| crystal | case | method | remark | substitutional La energy relative to the most stable La site there [eV] | ΔE(La_Rh–V_Rh) vs. the lowest-energy La configuration there [eV] |
|---|---|---|---|---|---|
| interfacial diffusion of La at the Rh(111)/α-Al2O3(0001) coincidence interface with Al termination | surface cell ratio 3:1, misorientation 30°, ε1 = -2.2% and ε2 = -2.2% in Al2O3 | RPBE | the same calculation in r2SCAN missed its lab check; an idealized interface; the cell's two interfaces act on each other across the thin layer | 0.61 | 0.00 |